Simulation summary

- LaF3 (P63/mmc): strained cells' levels (r2SCAN, without spin-orbit coupling) conduction-band deformation potential 6.2 eV
- ordered CdTe0.25Se0.75 (Pmm2): strained cells' levels (r2SCAN, without spin-orbit coupling) conduction-band deformation potential 4.2 eV
- ScGaS3 (Cmc21): strained cells' levels (r2SCAN, without spin-orbit coupling) conduction-band deformation potential 0.8 eV
- AgScSe2 (P3m1), temperature: 300, bands: hse06, carriers: electrons, doping: 19: strained cells' levels (r2SCAN, without spin-orbit coupling) conduction-band deformation potential 1.4 eV
- Ca4PBr5 (C2/m), temperature: 300, bands: hse06, carriers: electrons, doping: 19: strained cells' levels (r2SCAN, without spin-orbit coupling) conduction-band deformation potential 2.3 eV
- In4Se3S (Cm), temperature: 900, bands: hse06, carriers: electrons, doping: 19: strained cells' levels (r2SCAN, without spin-orbit coupling) conduction-band deformation potential 3.7 eV
- In2Te2S (Cc), temperature: 600, bands: hse06, carriers: electrons, doping: 19: strained cells' levels (r2SCAN, without spin-orbit coupling) conduction-band deformation potential 2.1 eV
- Sr2La2O5 (strontium lanthanum oxide) (C2/c), temperature: 600, bands: hse06, carriers: electrons, doping: 19: strained cells' levels (r2SCAN, without spin-orbit coupling) conduction-band deformation potential 3.5 eV
- ordered CdTe0.5S0.5 (R3m): strained cells' levels (r2SCAN, without spin-orbit coupling) conduction-band deformation potential 3.6 eV
- CdZn3O4 (P-43m): strained cells' levels (r2SCAN, without spin-orbit coupling) conduction-band deformation potential 2.9 eV
- Cd5Ga2Se8 (I-4m2): strained cells' levels (r2SCAN, without spin-orbit coupling) conduction-band deformation potential 4.2 eV
- Ga4GeSb2Te (I-4), temperature: 900, bands: hse06, carriers: electrons, doping: 19: strained cells' levels (r2SCAN, without spin-orbit coupling) conduction-band deformation potential 6.7 eV
- Na2UTeO7 (Ama2): strained cells' levels (r2SCAN, without spin-orbit coupling) conduction-band deformation potential 1.1 eV
- K2ZnO2 (potassium zinc oxide) (Ibam): strained cells' levels (r2SCAN, without spin-orbit coupling) conduction-band deformation potential 3.3 eV
- NaSrP (sodium strontium phosphide) (P-62m), temperature: 300, bands: hse06, carriers: electrons, doping: 19: strained cells' levels (r2SCAN, without spin-orbit coupling) conduction-band deformation potential 2.6 eV
- As2TeSe2 (C2/m): strained cells' levels (r2SCAN, without spin-orbit coupling) conduction-band deformation potential 4.2 eV